Calculated properties

When an atomically thin sheet of molybdomenite (lead selenite) (2-layer) is calculated with HSE06@PBE, the calculated direct band gap is 4.420 eV. Experimentally, bulk PbSeO3 (P21/m) has a band gap of 3.17 eV.

We ran HSE06+D3(BJ) on the (11-20) surface of Al2GaP2As (space group P3m1) (3.9 Å film) and found that its calculated direct band gap is 2.902 eV.